## Cu2InSn (Pmmn), (100) surface, 8.1 Å film
rMS-RPBEl results
calculated bandgap energy: 0.00 eV

## InSb3S6 (Cmc2_1, no. 36), 2D slab, 1-layer
HSE06+D3 results
calculated bandgap energy: 2.26 eV